Simulation summary

| formula | space group | case | theory | g(EF), electronic density of states per atom at the Fermi level [states/(eV atom)] |
|---|---|---|---|---|
| Al3Ti | I4/mmm | random substitution of aluminum by chlorine, D022 structure, 6.2 per 100 lattice sites, or 8% of the Al sites | PBEsol | 0.44 |